According to DFT (r2SCAN), SnBi2Po2Te2 [R-3m, rhombohedral] has a high-frequency relative permittivity of 42.08.